NbSiAs [P4/nmm]; r²SCAN; states at the Fermi level per eV per atom of its element (Nb 4d) 0.33; states at the Fermi level per eV per atom of its element (Si 3p) 0.039; states at the Fermi level per eV per atom of its element (As 4s) 0.018; states at the Fermi level per eV per atom of its element (As 4p) 0.11
Mo4Nb3Ti [Pmmm]; r²SCAN; states at the Fermi level per eV per atom of its element (Ti 3d) 1.11; states at the Fermi level per eV per atom of its element (Nb 4d) 0.46; states at the Fermi level per eV per atom of its element (Mo 4d) 0.88
Sn2Co3CuS8 [Imm2]; r²SCAN; states at the Fermi level per eV per atom of its element (Cu 3d) 0.076; states at the Fermi level per eV per atom of its element (Co 3d) 0.33; states at the Fermi level per eV per atom of its element (Sn 5s) 0.010; states at the Fermi level per eV per atom of its element (Sn 5p) 0.013; states at the Fermi level per eV per atom of its element (S 3p) 0.056
Ga5PtV6 [Immm]; r²SCAN; states at the Fermi level per eV per atom of its element (V 3d) 0.51; states at the Fermi level per eV per atom of its element (Pt 5d) 0.20; states at the Fermi level per eV per atom of its element (Ga 4s) 0.016; states at the Fermi level per eV per atom of its element (Ga 4p) 0.12
PtSr2Ba [Cc]; r²SCAN; states at the Fermi level per eV per atom of its element (Ba 5d) 0.78; states at the Fermi level per eV per atom of its element (Sr 4d) 0.60; states at the Fermi level per eV per atom of its element (Pt 5d) 0.057
SnY6P2S3 [C2/m]; r²SCAN; states at the Fermi level per eV per atom of its element (Y 4d) 0.45; states at the Fermi level per eV per atom of its element (Sn 5s) 0.003; states at the Fermi level per eV per atom of its element (Sn 5p) 0.33; states at the Fermi level per eV per atom of its element (P 3p) 0.062; states at the Fermi level per eV per atom of its element (S 3p) 0.065
Al4AgPd3Y2 [P-4m2]; r²SCAN; states at the Fermi level per eV per atom of its element (Y 4d) 1.09; states at the Fermi level per eV per atom of its element (Pd 4d) 0.24; states at the Fermi level per eV per atom of its element (Ag 4d) 0.087; states at the Fermi level per eV per atom of its element (Al 3p) 0.66
AlRuNiHf [F-43m]; r²SCAN; states at the Fermi level per eV per atom of its element (Hf 5d) 0.44; states at the Fermi level per eV per atom of its element (Ni 3d) 0.82; states at the Fermi level per eV per atom of its element (Ru 4d) 0.54; states at the Fermi level per eV per atom of its element (Al 3p) 0.29